compound; symmetry; system; functional; ionization potential [eV]
Pb2P2S7(001) slab; C2, no. 5; thickness t = 7.3 Å; PW91; 5.78
Cs2BrCl(11-20) slab; R-3m, no. 166; thickness t = 7.5 Å; HSE06@PBE; 6.12
Ge3H; -; sheet, with Br for the outermost H; GGA-PBE; 5.15
yttrium scandium aluminum oxide (Y2ScAlO6); P-6m2, no. 187; (11-20) surface, thickness t = 7.0 Å; GGA-PBEsol; 5.14